Computed values

We ran DFT-r2SCAN on an O atom (bonded to 1 In and 2 Ga; 3.02 Å from the defect) at interstitial H (charge -1; as H on metal; nearest metals Ga at 1.5 Å, In at 2.3 Å, Ga at 3.4 Å, Ga at 3.7 Å and Zn at 3.8 Å) in amorphous indium gallium zinc oxide with an atomic ratio of In:Ga:Zn = 3:2:1 (remark: such values missed their lab check; a learned potential made the glass; usually not the lowest form at this charge; includes a lasting rearrangement of the glass) and found that its electric quadrupole coupling constant C_Q of the O-17 nucleus is 3.74 MHz and its asymmetry parameter η of the electric field gradient tensor is 0.54.

When Pd segregant at the coincidence interface between Mo(110) and β-Si3N4(0001) (one solute atom per 1.05 nm², matched at 15:2 surface cells, rotated by 19.5°, Si3N4 strained by 3.6% and 1.5%) is calculated with RPBE (remark: not checked against measurements; an idealized interface, with no sites tried inside the Si3N4), the E_seg at the most favorable segregation site, relative to a substitutional site in bulk Mo (negative if bound) is -1.58 eV.

When the carbon interstitial (C_i) in ZnO (charge +1, 1 unpaired electron) is calculated with DFT-r2SCAN, the nearest-neighbor C–O distance is 1.22 Å and the C–Zn interatomic distance (2 closest Zn neighbours) is 2.04 Å.

When the nearest metal to an H on metal at an O vacancy holding one H (charge +1) in amorphous indium gallium zinc oxide with an atomic ratio of In:Ga:Zn = 5:1:6 is calculated with LAK on r²SCAN geometries (remark: such values missed their lab check; a learned potential made the glass), the average magnitude of C_Q(⁷¹Ga) over 6 such Ga sites is 16.3 MHz, the minimum magnitude of C_Q(⁷¹Ga) over 6 such Ga sites is 13.4 MHz, the maximum magnitude of C_Q(⁷¹Ga) over 6 such Ga sites is 20.2 MHz and the 1σ dispersion of the absolute quadrupole coupling constant C_Q of gallium-71 over 6 sites occupied by gallium is 2.6 MHz.